Pt2Cu5Ni (I4/mmm), +2% biaxial strain in the (100) plane by r2SCAN+SOC (remark: doubtful: the average over energy may be far from the value at the Fermi level itself, and can even change the other way) => density of states N(E) averaged over approximately EF ± 0.2 eV 0.683 states/eV per atom
Fr2AsOClF4 (I4mm) by PET-MAD-S 1.6 (machine-learned potential) => mean atomic volume 23 Å3/atom
Ag2B2TeS2Se (C2), +3.6% biaxial strain in the (001) plane by DFT (r2SCAN) => longest S–X distance (X = first-shell neighbor) 1.955 Å, ε⊥ (normal to the (001) plane) -3.489 %
ScPdP (P6̄2m, hexagonal) by DFT (PBEsol) (remark: without LO-TO splitting) => ω_max(Γ) 340 cm-1
RuO2 (P42/mnm), +2.25% shear strain between [100] and [001] by DFT (r2SCAN) => avg. NN distance rNN 1.935 Å, shortest O–neighbor distance in the first coordination shell 1.935 Å, longest O–X distance (X = first-shell neighbor) 1.990 Å
Ru₄RhAl₅ (P4/m, tetragonal) by SG4 => density of states N(E) averaged over approximately EF ± 0.2 eV 0.688 states/eV per atom
Hf₃TiC₂N₂ (P4mm, tetragonal) by DFT (PBEsol) (remark: without LO-TO splitting) => ω_max(Γ) 633 cm-1
Al₅N₂P₂As (Imm2, orthorhombic) by EV93 => average electronic part of the relative permittivity 7.578, n∞ (orientational average) 2.753